DFT results

AlB2N2P (space group Imm2, no. 44)
functional: PBEsol
density of states within about 0.2 eV of the Fermi level: 0.096 states/eV per atom

zinc-blende tantalum carbide (110) surface, 10.2 Å slab
functional: LDA
density of states within about 0.2 eV of the Fermi level: 0.428 states/eV per atom

CuSn4 (space group Ccce), (110) surface, 5.6 Å film
functional: r2SCAN+SOC
remark: doubtful
density of states within about 0.2 eV of the Fermi level: 0.373 states/eV per atom

AgO (silver(II) oxide) (space group P42/mmc, no. 131)
functional: PBE
density of states within about 0.2 eV of the Fermi level: 0.440 states/eV per atom
mean Fermi velocity: 3.612 10⁵ m/s

Sn2CGe (space group P63mc), (10-10) surface, 10.1 Å film
functional: PBE
density of states within about 0.2 eV of the Fermi level: 0.504 states/eV per atom

GeSi2C2Sn (space group Imm2, no. 44)
functional: PBEsol
density of states within about 0.2 eV of the Fermi level: 0.250 states/eV per atom
shear modulus (Hill average): 68.74 GPa
Young's modulus (Hill average): 173.3 GPa

RuNiGe2 (001) surface (space group P21, no. 4), 9.5 Å slab
functional: revPBE
density of states within about 0.2 eV of the Fermi level: 0.585 states/eV per atom

BaSi (barium monosilicide) (space group Cmcm, no. 63), (001) face, 10.4 Å slab
functional: PBE
density of states within about 0.2 eV of the Fermi level: 0.711 states/eV per atom

ZrN (zirconium nitride) (space group P63/mmc, no. 194), (10-10) face, 5.5 Å slab
functional: r2SCAN
remark: doubtful
density of states within about 0.2 eV of the Fermi level: 0.345 states/eV per atom

Heusler Co2MnGa (110) surface, 6.0 Å slab
functional: PBEsol
density of states within about 0.2 eV of the Fermi level: 0.962 states/eV per atom
spin polarisation near the Fermi level: 4.66 %
largest spin moment on one atom: 3.090 μB

W3Mo2 (001) surface (space group C2/m, no. 12), 5.0 Å slab
functional: rev-vdW-DF2
density of states within about 0.2 eV of the Fermi level: 1.038 states/eV per atom

TiVSi4 (space group F222)
functional: revPBE
density of states within about 0.2 eV of the Fermi level: 0.338 states/eV per atom

PtGe2 (platinum digermanide) (space group Pnnm, no. 58)
functional: optB88-vdW
density of states within about 0.2 eV of the Fermi level: 0.456 states/eV per atom

NiSb2Te4 (space group R-3m, no. 166), nanosheet, 2 ML
functional: rev-vdW-DF2
density of states within about 0.2 eV of the Fermi level: 0.675 states/eV per atom

TaSn2S3Se3 (space group Cm, no. 8)
functional: r2SCAN+D3(BJ)+SOC
density of states within about 0.2 eV of the Fermi level: 0.200 states/eV per atom

CoCuSn2 (space group P-3m1, no. 164)
functional: PBE
density of states within about 0.2 eV of the Fermi level: 0.635 states/eV per atom

Sn4Ge3 (110) surface (space group C2/m, no. 12), 8.0 Å slab
functional: PBEsol
density of states within about 0.2 eV of the Fermi level: 0.434 states/eV per atom

Li2RhGa (110) surface (space group F-43m, no. 216), 8.4 Å slab
functional: PBEsol
density of states within about 0.2 eV of the Fermi level: 0.432 states/eV per atom

hexagonal close-packed lanthanum
functional: PBEsol
density of states within about 0.2 eV of the Fermi level: 1.823 states/eV per atom
mean Fermi velocity: 3.592 10⁵ m/s

NbWMo (space group Fmm2), (010) surface, 11.2 Å film
functional: PBE
density of states within about 0.2 eV of the Fermi level: 0.728 states/eV per atom

Ni4InSb (space group P-6m2, no. 187)
functional: LDA
density of states within about 0.2 eV of the Fermi level: 0.611 states/eV per atom

beta-cobalt aluminide (110) surface, 5.9 Å slab
functional: r2SCAN
density of states within about 0.2 eV of the Fermi level: 0.695 states/eV per atom

PtSn4 (space group Ccce, no. 68)
functional: PBEsol
density of states within about 0.2 eV of the Fermi level: 0.315 states/eV per atom

orthorhombic copper monotelluride
functional: LDA
density of states within about 0.2 eV of the Fermi level: 0.397 states/eV per atom
mean Fermi velocity: 6.645 10⁵ m/s